Simulation summary

Within PET-OMAD-S (machine-learned potential), a neutral S vacancy (next to 1 Ag, 1 Sc and 2 Zr) in ScAgZrS4 (Imma) (28-atom cell, from the pure elements) is found to have an E_f of 3.3 eV.
Within MACE-MPA-0 (machine-learned potential), a neutral C interstitial in SnGe2C (P-6m2) (32-atom cell, from the pure elements) is found to have an E_f of 1.7 eV.
Within r2SCAN+rVV10, a V_Mo⁰ center in MoFe₄Pt (F4̄3m) (24-atom cell, from the pure elements) (remark: doubtful) is found to have an E_f of 2.6 eV.
Within r2SCAN+rVV10, a Na_S⁰ center in Na₂SO₃ (P3̄) (36-atom cell, from the pure elements) is found to have an E_f of 6.6 eV.
An Ag_La⁰ center (next to 4 Ag, 1 Al and 9 La) in La₄AgAl (P4/mmm) (24-atom cell, from the pure elements) was studied in r2SCAN+D4 (remark: doubtful: it includes the strain energy of another functional's geometry), where its E_f equals -0.2 eV.
Within SOGGA11, a V_O⁰ center in HfGeO₄ (P4/nbm) (48-atom cell, from the pure elements) (remark: doubtful: it includes the strain energy of another functional's geometry) is found to have an E_f of 3.3 eV.
Within r²SCAN, a Sn_Se⁰ center (site 2 of 2) in Sn₅GeSe₆ (C2/m) (36-atom cell, from the pure elements) (remark: doubtful) is found to have an E_f of 1.5 eV.
Within SevenNet-l3i5 (machine-learned potential), a Gaᵢ⁰ center in SrGa₂B₂O₇ (Cmcm) (48-atom cell, from the pure elements) is found to have an E_f of 3.1 eV.